Simulation summary

Crystal, Space group, System, Method, Result
ordered Mg0.2Cd0.8S, #82, "In_{Cd} defect, in the growth that favours it most", r2SCAN+rVV10 with HSE06 band edges, formation energy with Fermi level in mid gap -0.50 eV
Ti3O2 (0001), #167, O termination above 3 Ti, DFT (r2SCAN), tensile surface stress averaged over directions -0.3 N/m